First-principles data

Q: What does HSE06 + SOC give for holes in cubic YRhTe in F4̄3m?
A: The (PF/τ)_max (300 K) is 4.3 ×10¹⁰ W/(m K² s), the (PF/τ)_max (600 K) is 16 ×10¹⁰ W/(m K² s) and the (PF/τ)_max (900 K) is 34 ×10¹⁰ W/(m K² s).

Q: What does r²SCAN give for orthorhombic tricobalt carbide (Co₃C) in Pnma?
A: The average on-site force constant of Co is 180 N/m and the average on-site force constant of C is 163 N/m.

Q: What does HSE06 + SOC give for tetragonal Pt₅InAs in P4/mmm?
A: The electrical conductivity per relaxation time σ/τ of the undoped material at 300 K is 200 ×10¹⁸ per Ω m s, the electrical conductivity per relaxation time σ/τ of the undoped material at 600 K is 200 ×10¹⁸ per Ω m s and the electrical conductivity per relaxation time σ/τ of the undoped material at 900 K is 200 ×10¹⁸ per Ω m s.

Task: estimate the HSE result for holes in hexagonal ErAgPb in P6̄2m.
Answer: (PF/τ)_max (300 K) 5.3 ×10¹⁰ W/(m K² s), (PF/τ)_max (600 K) 12 ×10¹⁰ W/(m K² s) and (PF/τ)_max (900 K) 17 ×10¹⁰ W/(m K² s)

Q: What does r2SCAN and r2SCAN+rVV10 give for LiReO2F4 in P-421m (remark: signs depend on the cell's orientation)?
A: The Pockels coefficient r41 is 0.57 pm/V and the Pockels coefficient r63 is 0.16 pm/V.

Q: What does r²SCAN give for B-diniobium pentoxide in C2/c?
A: The hole Fröhlich coupling constant is 3.7 and the electron Fröhlich coupling constant is 2.3.

Q: What does r2SCAN+rVV10 give for SrIn2Se4 in Cccm?
A: The vibrational free energy at 50 K is 22 meV/atom, the vibrational free energy at 100 K is 16 meV/atom, the vibrational free energy at 200 K is -10 meV/atom, the vibrational free energy at 298 K is -47 meV/atom, the vibrational free energy at 600 K is -206 meV/atom and the vibrational free energy at 1000 K is -477 meV/atom.

Task: estimate the r2SCAN + SOC result for electrons in BaMgAsF in P4/nmm.
Answer: peak thermoelectric power factor per relaxation time at 900 K for a thermopower magnitude of 100 μV/K or more 16 ×10¹⁰ W/(m K² s)